Calculated properties

r2SCAN+rVV10 run on ZrP2Se6 (P42/m) finished: hole eff. mass (ab plane) = 1.4 mₑ, hole effective mass along the c axis = 0.31 mₑ
r²SCAN run on Hf6Co5 (Immm) finished: mean atomic volume = 16.8 A^3/atom